Task: estimate the r2SCAN+rVV10 result for monoclinic Br3 Cl1 Th1 (space group C2/m).
Answer: electron m* at 7° relative to the c axis 1.7 m₀, effective mass of electrons at an angle of 7° to the normal of the (100) plane 10 m₀ and electron effective mass along the b axis 11 m₀

Task: estimate the r2SCAN+rVV10 result for monoclinic Ce1 Se6 Tl3 U2 (space group C2/m).
Answer: electron effective mass along the b axis 17 m₀, effective electron mass at 15° to the a direction 21 m₀ and me* (15° from c*) 32 m₀

Q: What does r2SCAN+rVV10 give for Tl2HgUS4 (space group P2/m)?
A: The electron effective mass along the b axis is 1.2 m₀ and the c-axis electron effective mass is 1.8 m₀.

Q: What does r2SCAN+rVV10 give for monoclinic Ga2 Se2 Te1 (space group Cc)?
A: The effective electron mass at 4° to the a direction is 0.23 m₀, the electron effective mass along the b axis is 0.30 m₀ and the me* (4° from c*) is 0.53 m₀.

Q: What does r2SCAN+rVV10 give for trigonal Ge1 Sn2 Te3 (space group P-3m1)?
A: The in-plane electron effective mass m*ab is 0.16 m₀ and the c-axis electron effective mass is 0.098 m₀.

Task: estimate the r2SCAN+U result for triclinic O18 Sr1 V13 (space group P1).
Answer: c-axis electron effective mass 5.4 m₀

Task: estimate the r2SCAN+U result for CaNiPtO4 (space group Imma).
Answer: electron effective mass along the b axis 0.84 m₀, me* along a 1.4 m₀ and c-axis electron effective mass 3.5 m₀

Q: What does r2SCAN+rVV10 give for rhombohedral ordered Ba0.8Ca0.2S (space group R-3m)?
A: The in-plane electron effective mass m*ab is 0.44 m₀ and the c-axis electron effective mass is 0.49 m₀.

Q: What does r2SCAN+rVV10 give for rhombohedral Bi1 Ga1 Te2 (space group R-3m)?
A: The in-plane electron effective mass m*ab is 0.14 m₀ and the c-axis electron effective mass is 0.45 m₀.

Q: What does r2SCAN+rVV10 give for Rb3Li3Sb2 (space group R-3m)?
A: The in-plane electron effective mass m*ab is 0.21 m₀ and the c-axis electron effective mass is 0.22 m₀.

Q: What does r2SCAN+rVV10 give for tetragonal Ga1 K1 Po2 (space group I4/mcm)?
A: The in-plane electron effective mass m*ab is 0.24 m₀ and the c-axis electron effective mass is 0.23 m₀.

Q: What does r2SCAN+rVV10 give for ScTeCl (space group Pmmn)?
A: The electron effective mass along the b axis is 1.1 m₀, the me* along a is 1.2 m₀ and the c-axis electron effective mass is 3.0 m₀.

Task: estimate the r2SCAN+U+rVV10 result for α-vanadium(IV) oxide sulfate.
Answer: in-plane electron effective mass m*ab 3.5 m₀ and c-axis electron effective mass 1.1 m₀

Q: What does r2SCAN give for La2ScAlS6 (space group P21/c)?
A: The me* (2° from c*) is 0.90 m₀, the electron effective mass along the b axis is 1.2 m₀ and the effective electron mass at 2° to the a direction is 2.0 m₀.

Task: estimate the r2SCAN+rVV10 result for hexagonal Mo1 Se6 W2 (space group P-6m2).
Answer: in-plane electron effective mass m*ab 0.62 m₀ and c-axis electron effective mass 1.2 m₀

Q: What does r2SCAN+rVV10 give for C16H8N2 (space group P-1)?
A: The effective mass of electrons at an angle of 31° to the normal of the (100) plane is 1.8 m₀, the effective mass mn* for electrons 12° away from [1−11] is 3.2 m₀ and the effective mass mn* for electrons 8° away from [1−1−1] is 7.7 m₀.